DFT results

With PBEsol, we obtain for MnFeCo2P2 (space group Pmn21) a mean interatomic distance between iron and its 13 nearest neighbouring atoms of 2.583 Å.